## pristine Ta(110), surface Ta atom (bonded to 10 Ta, and to Cl and Ti of the adsorbate; 0.1 Å above the adsorbate-free surface's top heavy atom; one of 2 alike) beside the adsorbed product of the step TiCl3* → TiCl2* + Cl* (earlier: TiCl4 dissociates at its bond to Cl), coverage 0.81 per nm²
r²SCAN on r²SCAN+rVV10 geometries results
remark: may be in another magnetic state; the product may have lower forms
Bader charge of Ta (ground state): 0.16 e
Bader charge of Ta (with the core hole, counting its charge): -0.60 e